Computed values

1. Hf2AlN MAX phase (space group P63/mmc): PBEsol + SOC plasma energy 4.1 eV, root mean square Fermi speed 0.54 ×10⁶ m/s, states of both spins at Fermi level 0.34 per eV per atom, electron phonon coupling lambda 0.30, transport electron phonon coupling 0.31, phonon energy below which half of the transport coupling lies 21 meV
2. spinel Co3O4, 600 K: r2SCAN+U frequency below which heat is carried in 100 nm grains (50%) 132 cm-1, frequency below which heat is carried in 100 nm grains (90%) 320 cm-1
3. CsF2 (space group I4/mmm, tetragonal): r²SCAN (remark: without LO-TO splitting) highest zone-center phonon 422 cm-1
4. B3Ba5BrO9 (space group C222_1, orthorhombic): r²SCAN (remark: signs depend on the cell's orientation) piezoelectric stress coefficient (e14) 0.04 C/m², piezoelectric stress coefficient (e25) 0.40 C/m², piezoelectric stress coefficient (e36) -0.14 C/m²